{"compound": "SiC", "space_group": "#186", "system": "wurtzite structure, in tension along [2-1-10], other stresses relaxed", "method": "r2SCAN", "volume change at 15% tensile strain [%]": 10.4, "volume change at 17.5% tensile strain [%]": 12.0, "volume change at 20% tensile strain [%]": 13.5, "volume change at 22.5% tensile strain [%]": 14.9, "volume change at 25% tensile strain [%]": 16.2, "volume change at 27.5% tensile strain [%]": 17.2}
{"compound": "MgF2", "space_group": "#136", "system": "rutile-type structure, in tension along [110], other stresses relaxed", "method": "r2SCAN", "remark": "past the first instability in r2SCAN", "volume change at 10% tensile strain [%]": 7.7, "volume change at 12.5% tensile strain [%]": 9.9, "volume change at 15% tensile strain [%]": 12.2, "volume change at 17.5% tensile strain [%]": 14.6}
{"compound": "SnS2", "space_group": "#164", "system": "1T polytype, in shear on (0001) along [-1100], other stresses relaxed", "method": "r²SCAN+rVV10", "remark": "the indices depend on the axes' setting, which may be turned 180° about c from the usual one", "volumetric strain at a shear strain of 14% [%]": 4.6, "volumetric strain at a shear strain of 17.5% [%]": 6.5}
{"compound": "Hf", "space_group": "P63/mmc", "system": "in shear on (0001) along [1-100], other stresses relaxed", "method": "r2SCAN", "volumetric strain at a shear strain of 1.4% [%]": 0.0, "volumetric strain at a shear strain of 3.5% [%]": 0.0, "volumetric strain at a shear strain of 7% [%]": 0.0, "volumetric strain at a shear strain of 10.5% [%]": -0.1, "volumetric strain at a shear strain of 12.2% [%]": -0.2, "volumetric strain at a shear strain of 14% [%]": -0.2}
{"compound": "CuAl2", "space_group": "#140", "system": "C16 structure, in shear on (110) along [1-11], other stresses relaxed", "method": "r2SCAN", "volumetric strain at a shear strain of 18.4% [%]": 0.7, "volumetric strain at a shear strain of 19.2% [%]": 0.9, "volumetric strain at a shear strain of 21% [%]": 1.0, "volumetric strain at a shear strain of 22.8% [%]": 1.2, "volumetric strain at a shear strain of 24.5% [%]": 1.3}